{"compound": "Ni4GeAs", "space_group": "Pnma", "method": "derived from our DFT code (r2SCAN) and from the RPA on formation and cohesion (on r2SCAN's orbitals)", "excess of the RPA's formation energy over the functional's [eV per atom]": 0.01}
{"compound": "InBi", "space_group": "P42/mnm", "method": "derived from ABINIT (r2SCAN) and from the RPA on formation and cohesion (on r2SCAN's orbitals)", "excess of the RPA's formation energy over the functional's [eV per atom]": 0.10}
{"compound": "PtIn2", "space_group": "Fm-3m", "method": "derived from ABINIT (r2SCAN) and from the RPA on formation and cohesion (on r2SCAN's orbitals)", "excess of the RPA's formation energy over the functional's [eV per atom]": 0.07}
{"compound": "SrNiF6", "space_group": "P4_2/mcm", "method": "derived from our DFT code (r2SCAN) and from the RPA on formation and cohesion (on r2SCAN's orbitals)", "excess of the RPA's formation energy over the functional's [eV per atom]": 0.22}
{"compound": "wurtzite CuI", "space_group": "P63mc", "method": "derived from our DFT code (r2SCAN) and from the RPA on formation and cohesion (on r2SCAN's orbitals)", "excess of the RPA's formation energy over the functional's [eV per atom]": -0.12}
{"compound": "rhombohedral Ni3Se2", "space_group": "R32", "method": "derived from our DFT code (r2SCAN) and from the RPA on formation and cohesion (on r2SCAN's orbitals)", "excess of the RPA's formation energy over the functional's [eV per atom]": 0.01}
{"compound": "zinc-blende InSb", "space_group": "F-43m", "method": "derived from ABINIT (r2SCAN) and from the RPA on formation and cohesion (on r2SCAN's orbitals)", "excess of the RPA's formation energy over the functional's [eV per atom]": 0.09}
{"compound": "Ga2Te3", "space_group": "Imm2", "method": "derived from our DFT code (r2SCAN) and from the RPA on formation and cohesion (on r2SCAN's orbitals)", "excess of the RPA's formation energy over the functional's [eV per atom]": -0.01}
{"compound": "AgCuGa2Se4", "space_group": "I-4", "method": "derived from VASP (r2SCAN) and from the RPA on formation and cohesion (on r2SCAN's orbitals)", "excess of the RPA's formation energy over the functional's [eV per atom]": -0.02}
{"compound": "PdIn", "space_group": "Pm-3m", "method": "derived from our DFT code (LDA) and from the RPA on formation and cohesion (on r2SCAN's orbitals)", "excess of the RPA's formation energy over the functional's [eV per atom]": -0.05}
{"compound": "CuO", "space_group": "P42/mmc", "method": "derived from VASP (r2SCAN) and from the RPA on formation and cohesion (on r2SCAN's orbitals)", "excess of the RPA's formation energy over the functional's [eV per atom]": 0.05}
{"compound": "Heusler Fe2TiSi", "method": "derived from our DFT code (r2SCAN) and from the RPA on formation and cohesion (on r2SCAN's orbitals)", "excess of the RPA's formation energy over the functional's [eV per atom]": -0.06}
{"compound": "Sc2VON2", "space_group": "P-3m1", "method": "derived from VASP (r2SCAN) and from the RPA on formation and cohesion (on r2SCAN's orbitals)", "excess of the RPA's formation energy over the functional's [eV per atom]": 0.16}
{"compound": "MgCu2-type SrPt2", "method": "derived from our DFT code (r2SCAN) and from the RPA on formation and cohesion (on r2SCAN's orbitals)", "excess of the RPA's formation energy over the functional's [eV per atom]": 0.06}